Simulation summary

crystal; space group; functional; result
B2Ba3S6; No. 15; r2SCAN+rVV10; "elastic stiffness C44 19.2 GPa; elastic stiffness C55 22.0 GPa; elastic stiffness C66 22.0 GPa; elastic stiffness C15 3.1 GPa; elastic stiffness C25 -3.4 GPa; elastic stiffness C35 1.0 GPa"
Zr2Ti3Bi2; C2/m; r²SCAN; "elastic stiffness C44 61.6 GPa; elastic stiffness C55 48.4 GPa; elastic stiffness C66 77.8 GPa; elastic stiffness C15 14.0 GPa; elastic stiffness C25 12.0 GPa; elastic stiffness C35 0.3 GPa"
FFeO; No. 84; r2SCAN+U; "elastic stiffness C11 272 GPa; elastic stiffness C12 31.9 GPa; elastic stiffness C13 109 GPa; elastic stiffness C33 297 GPa; elastic stiffness C44 65.3 GPa; elastic stiffness C66 33.6 GPa"
NiSiZr2; No. 38; r²SCAN; "elastic stiffness C44 77.6 GPa; elastic stiffness C55 82.3 GPa; elastic stiffness C66 109 GPa"